Computed values

rhombohedral Au₂PdZn₂ in R-3m, no. 166 by PBEsol => atomic volume 15.1 A^3/atom
tetragonal BiMn₂Rh₂Sb in P-4m2, no. 115 by PBEsol+SOC => magnetic moment per atom 1.17 μB/atom
orthorhombic zirconium(IV) sulfide (ZrS₂) in Pca2₁, no. 29 by r²SCAN => E_f -1.73 eV per atom [experiment: ZrS2 (α, P-3m1): formation enthalpy = -577.39 kJ/mol, or -1.9948 eV/atom (298 K)]
tetragonal Mo₃Ta₂ in I4/mmm, no. 139 by LDA (remark: doubtful: it includes the strain energy of another functional's geometry) => E_f -0.17 eV per atom